{"compound": "TbAgTe2", "space_group": "P2_12_12_1, orthorhombic", "method": "DFT-r2SCAN", "formation energy [eV atom⁻¹]": -1.09}
{"compound": "Rb2SnTe5", "space_group": "I4/mcm, tetragonal", "method": "r2SCAN+rVV10", "formation energy [eV atom⁻¹]": -0.66}
{"compound": "CaDyS2", "space_group": "Fd-3m, cubic", "method": "DFT-r2SCAN", "formation energy [eV atom⁻¹]": -2.35}
{"compound": "cubic Laves phase PrOs2", "method": "DFT-r2SCAN", "formation energy [eV atom⁻¹]": -0.04}